Calculated properties

At the harmonic transition-state theory on r2SCAN+rVV10//rev-vdW-DF2 level, the elementary step C2H2* → CHC* + H* at the Al/Rh-terminated (110) surface of RhAl (remark: the same calculation in rev-vdW-DF2 missed its lab check on barriers) shows a log10 of the forward rate constant in s⁻¹ (200 °C) of -1.1, a log10 of the forward rate constant in s⁻¹ (300 °C) of 1.6, a log10 of the forward rate constant in s⁻¹ (400 °C) of 3.5, a log10 of the backward rate constant in s⁻¹ (300 °C, per site at unit coverages) of 4.0 and a log10 of the reaction probability per collision from the gas (300 °C) of 0.0. According to harmonic transition-state theory on optB88-vdW//rev-vdW-DF2, CH3O* → CH3* + O* on Ru(10-15) (remark: the same calculation in rev-vdW-DF2 missed its lab check on barriers) has a log10 of the forward rate constant in s⁻¹ (200 °C) of -1.3, a log10 of the forward rate constant in s⁻¹ (300 °C) of 1.2, a log10 of the forward rate constant in s⁻¹ (400 °C) of 3.0 and a log10 of the backward rate constant in s⁻¹ (300 °C, per site at unit coverages) of -7.0. According to harmonic transition-state theory on r2SCAN+rVV10//rev-vdW-DF2, the reaction MoH2Cp2* + H* → MoH2(Cp)* + CpH* on Mo(110) precovered with 11.4 H per nm² (1.75 nm² cell) (remark: the same calculation in rev-vdW-DF2 missed its lab check on clean surfaces' barriers; an adsorbed state may be short-lived; the barrier may be far too high, as the path may not begin at the reactant's lowest pose; the barrier may be too low, as DFT didn't follow the whole path; DFT didn't follow the whole path; may be too fast, as any rise to the separated fragments isn't counted) has a log10 of the forward rate constant in s⁻¹ (200 °C, per site at unit coverages) of -7.4, a log10 of the forward rate constant in s⁻¹ (300 °C, per site at unit coverages) of -3.8 and a log10 of the forward rate constant in s⁻¹ (400 °C, per site at unit coverages) of -1.2. At the harmonic transition-state theory on optB88-vdW//rev-vdW-DF2 level, the reaction CH3O* → CH3* + O* on Al-terminated γ-TiAl(110) (remark: the same calculation in rev-vdW-DF2 missed its lab check on barriers; the program warned about an electronic state) shows a log10 of the forward rate constant in s⁻¹ (200 °C) of 3.7, a log10 of the forward rate constant in s⁻¹ (300 °C) of 5.5 and a log10 of the forward rate constant in s⁻¹ (400 °C) of 6.8. According to harmonic transition-state theory on optB88-vdW//rev-vdW-DF2, the reaction CH3OH(a) → CH2OH(a) + H(a) on IrSi(011), Si termination, b < a < c axis convention (remark: the same calculation in rev-vdW-DF2 missed its lab check on barriers) has a log10 of the forward rate constant in s⁻¹ (200 °C) of -2.9, a log10 of the forward rate constant in s⁻¹ (300 °C) of -0.3, a log10 of the forward rate constant in s⁻¹ (400 °C) of 1.5, a log10 of the backward rate constant in s⁻¹ (300 °C, per site at unit coverages) of 2.8 and a log10 of the reaction probability per collision from the gas (300 °C) of -8.8. At the harmonic transition-state theory on rev-vdW-DF2 level, CH3CNHCH* → CH3CNHC* + H* on Rh(111) (remark: this method missed its lab check on barriers) shows a log10 of the forward rate constant in s⁻¹ (200 °C) of 6.9, a log10 of the forward rate constant in s⁻¹ (300 °C) of 8.1, a log10 of the forward rate constant in s⁻¹ (400 °C) of 8.9 and a log10 of the backward rate constant in s⁻¹ (300 °C, per site at unit coverages) of 8.0. According to harmonic transition-state theory on r2SCAN+rVV10//rev-vdW-DF2, the surface reaction SiH3N(CH3)2(ad) → N(CH3)2(ad) + SiH3(ad) on Si-terminated MoSi2(10-11) (hexagonal phase) (remark: the same calculation in rev-vdW-DF2 missed its lab check on barriers) has a log10 of the forward rate constant in s⁻¹ (200 °C) of 7.9, a log10 of the forward rate constant in s⁻¹ (300 °C) of 8.6, a log10 of the forward rate constant in s⁻¹ (400 °C) of 9.1, a log10 of the backward rate constant in s⁻¹ (300 °C, per site at unit coverages) of -0.9 and a log10 of the reaction probability per collision from the gas (300 °C) of -2.9. According to harmonic transition-state theory on r2SCAN+rVV10//rev-vdW-DF2, the reaction CHOH* → CH* + OH* on Al/Ni-terminated NiAl(110) (remark: the same calculation in rev-vdW-DF2 missed its lab check on barriers) has a log10 of the forward rate constant in s⁻¹ (200 °C) of 11.4, a log10 of the forward rate constant in s⁻¹ (300 °C) of 11.7, a log10 of the forward rate constant in s⁻¹ (400 °C) of 12.0 and a log10 of the backward rate constant in s⁻¹ (300 °C, per site at unit coverages) of -0.9.